Simulation summary

1. AlAsGaSb (Pm), 1 + 1 superlattice: DFT-PBE formation energy per atom -0.2 eV/atom